First-principles data

* PdSeS (space group Cc): r2SCAN+rVV10 average volume per atom 22 Å^3/atom
* orthorhombic GaCoZr (space group Pnma): PBE K_0 143 GPa